Calculated properties

* NbPd2, (010)-oriented slab, about 10 Å thick, with Ag for the outermost Pd: HSE12 work function Φ 4.14 eV
* C3Nb2V2 [C2/m]: r2SCAN enthalpy of formation -0.71 eV atom⁻¹
* Ge2Ni4Si2Ti3 [C2/m], neutral V_Si, 33-atom cell, from the pure elements: r2SCAN+rVV10 E_f 3.30 eV
* Ni3Pd [R-3m], (11-20)-oriented surface, 6.4 Å film: HSE06 (remark: doubtful) work function Φ 4.20 eV
* MgIrZn, (110) film, about 9 Å thick, with Cd for the outermost Mg: WC density of states within about 0.2 eV of the Fermi energy 0.513 states/eV per atom
* Sb2SrZn [P4/nmm], neutral Sb_Zn, 32-atom cell: PBEsol (remark: doubtful) density of states within about 0.4 eV of the Fermi energy 0.256 states/eV per atom
* Ag3Au2 [R-3m]: EAM (force field) C44 27.31 GPa, Poisson's ratio (Hill) 0.376, polycrystalline longitudinal sound velocity 3.428 km/s, polycrystalline transverse sound velocity 1.529 km/s, Debye characteristic temperature from elastic data 200.4 K
* AlCuLaSi2 [I-4m2], (100)-oriented surface, 6.1 Å film: PBEsol surface energy 1.25 J m-2
* BaFeTeO6 [P312], (11-20) surface, 7.6 Å film: HISS (remark: doubtful) ionisation energy 7.32 eV
* BaLaNO [Pmc2_1], neutral V_O, 32-atom cell: HSE06 average nearest-neighbor outward relaxation at the defect site 0.129 Å, largest host-atom relaxation distance 0.181 Å
* Fe2Mn3PdPt2 [C2/m]: PBEsol+DMFT max. long-lived d moment (PM state) 3.616 Bohr magnetons, max. d-shell μ_inst 3.763 Bohr magnetons
* Mg3Sc4Se8 [C2/m], Sn substituting for Mg (site 1 of 2), 1 in 6: LDA density of states within about 0.4 eV of the Fermi energy 0.342 states/eV per atom
* Se2TeZn3 [P3m1], Cl_Se (site 1 of 2), 1 in 8: LDA (remark: doubtful: it includes the strain energy of another functional's geometry) substitutional energy 0.89 eV
* ScSi4TiZr4 [P4/m], Ge_Si, 1 in 16: vdW-DF2 density of states within about 0.4 eV of the Fermi energy 0.845 states/eV per atom
* Co5Ge3 [P63/mcm]: r2SCAN lattice constant a 6.873 Å, c-axis lattice parameter 4.760 Å
* PtSeSn [Pca2_1], (100)-oriented surface, 9.4 Å film: PBEsol mean nearest-neighbor separation 2.515 Å, distance between the top and bottom atomic planes of the slab 7.819 Å, minimum interatomic distance 2.432 Å
* CrTiHfN3 [P3m1], (11-20) surface, 9.2 Å film: PBEsol (remark: not the ground state) net magnetic moment μ 0.35 Bohr magnetons per atom
* B2GaInNb4 [P-6m2], neutral Ga_In, 32-atom cell, from the pure elements: rev-vdW-DF2 (remark: doubtful: it includes the strain energy of another functional's geometry) E_f -0.25 eV
* Cd4HgSeTe4 [Cm], (010)-oriented surface, 6.8 Å film: TM ionisation energy 5.27 eV
* LaYInGa [F-43m], (110) surface, 7.9 Å film: HSE06 work function Φ 3.53 eV
* Ge3Te4 [R-3m], Co_Ge (site 1 of 2), 1 in 12: LDA density of states within about 0.4 eV of the Fermi energy 0.461 states/eV per atom
* GaNb4Sb2 [I4/mcm]: PBEsol lowest zone-center optical phonon frequency (negative if imaginary) 79.90 1/cm
* InNi2Sn [Pmm2], neutral V_Sn (site 3 of 3), 24-atom cell: LDA density of states within about 0.4 eV of the Fermi energy 0.568 states/eV per atom
* Fe6Ni5Pd [Cmmm], (010)-oriented surface, 10.6 Å film: r2SCAN density of states within about 0.2 eV of the Fermi energy 0.715 states/eV per atom, degree of spin polarisation around EF -67.57 %, maximum atom-resolved spin moment 3.302 Bohr magnetons